Computed values

LaFeSi (P4/nmm), neutral Si vacancy, 24-atom cell / PBE / average DOS within approximately ±0.4 eV of the Fermi level: 1.028 states/eV per atom
HfTi7Si8 (Pm) / PW91 / average DOS within approximately ±0.4 eV of the Fermi level: 0.408 states/eV per atom
SnSi₃ (Pmma), gallium dopant on a tin site (GaSn), x_Ga = 12.5% / PBEsol / average DOS within approximately ±0.4 eV of the Fermi level: 0.128 states/eV per atom
Co₃NiSi₄ (R3), aluminum dopant on a silicon site (AlSi) (next to 6 Co, 1 Ni and 6 Si), x_Al = 6.25% / r²SCAN / average DOS within approximately ±0.4 eV of the Fermi level: 0.313 states/eV per atom
W₃GeSi₅ (Fmm2), zirconium dopant on a tungsten site (ZrW) (next to 1 Ge and 9 Si), 1 of 9 replaced / PBEsol / average DOS within approximately ±0.4 eV of the Fermi level: 0.215 states/eV per atom
Si₂CGe (Pm) / PBE / average DOS within approximately ±0.4 eV of the Fermi level: 0.073 states/eV per atom
W3Mo2 (I4/mmm), Cr substituting for Mo, 1 in 10 / PBEsol / average DOS within approximately ±0.4 eV of the Fermi level: 0.547 states/eV per atom
Pt₅S₄Se₆ (P1), neutral platinum monovacancy (VPt) (site 1 of 5), periodic cell with 30 atoms / optB88-vdW (remark: doubtful) / average DOS within approximately ±0.4 eV of the Fermi level: 0.284 states/eV per atom
WSiC₂ (P3m1), scandium dopant on a tungsten site (ScW) (site 1 of 3), x_Sc = 8.33% / PBE / average DOS within approximately ±0.4 eV of the Fermi level: 0.348 states/eV per atom
LaZn₂AlAs (P4/nmm) / PBE+D4 / average DOS within approximately ±0.4 eV of the Fermi level: 0.318 states/eV per atom
Bi₃Se₄ (R3̄m), phosphorus dopant on a selenium site (PSe) (6-fold site), x_P = 6.25% / revTPSS (remark: doubtful) / average DOS within approximately ±0.4 eV of the Fermi level: 0.286 states/eV per atom
MgZn2-type ScOs₂, hafnium dopant on a scandium site (HfSc), 1 of 12 replaced / optB86b-vdW / average DOS within approximately ±0.4 eV of the Fermi level: 0.912 states/eV per atom